r²SCAN gives the Ti₄Nb₃Sn (100) surface (Im3̄m, No. 229) a surface energy per unit area of 2.03 J m⁻².
PBEsol gives the (10-12) surface of ZrTi3Mn8 (P3m1) (no spin) a surface energy per unit area of 3.21 J m⁻².
r²SCAN gives the ZrNiSi (112) surface (Pnma, No. 62) (treated as non-magnetic) a surface energy per unit area of 2.21 J m⁻².
r²SCAN+rVV10 gives the As₂TeSeS (001) surface (Cc, No. 9) a surface energy per unit area of 0.20 J m⁻².
r²SCAN gives the Li₅SbSe (213) surface (I4₁md, No. 109) a surface energy per unit area of 0.43 J m⁻².
r²SCAN+rVV10 gives the (010) surface of Cu3HgS8 (C2/m) a surface energy per unit area of 0.57 J m⁻².
r²SCAN gives the NaFe₄N₄ (100) surface (I4/m, No. 87) a surface energy per unit area of 1.12 J m⁻².
r²SCAN gives the TiMo₂Si (102) surface (P4₂/mmc, No. 131) a surface energy per unit area of 2.63 J m⁻².
r²SCAN+U predicts that the La₃Mg₄Sb₅O₂₁ (301̄) surface (C2, No. 5) (remark: may be polar) has a surface energy per unit area of 1.22 J m⁻².
r²SCAN predicts that the CaBeMn₃O₈ (0001) surface (R3̄m, No. 166) (remark: may be polar) has a surface energy per unit area of 0.85 J m⁻².
PBEsol predicts that the (311) surface of Ca2NiRh5B2 (P4/mbm) has a surface energy per unit area of 1.74 J m⁻².
r²SCAN predicts that the LiFeCo₂ (211) surface (P4/mmm, No. 123) has a surface energy per unit area of 1.41 J m⁻².